Calculations on an O atom (bonded to 1 Ga and 3 Zn; 3.07 Å from the defect) at interstitial H (charge -1; as a hydroxyl; nearest metals Ga at 2.6 Å, Ga at 2.6 Å, Zn at 3.1 Å, Zn at 3.1 Å and Zn at 3.2 Å) in a-InGaZnO<sub>4</sub> (cooling rate 3 K/ps) with HSE06 on r2SCAN geometries (remark: such values missed their lab check; a learned potential made the glass; metals trap two of the electrons, and in HSE06 such forms are almost never as stable as charge +1; includes a lasting rearrangement of the glass) yield a quadrupole coupling C_Q of ¹⁷O of -2.31 MHz.